Compound; Space group; Theory; Remark; Formation enthalpy [eV per atom]
W3Mo2C5; Cm; GGA-PBE; doubtful: it includes the strain energy of another functional's geometry; -0.20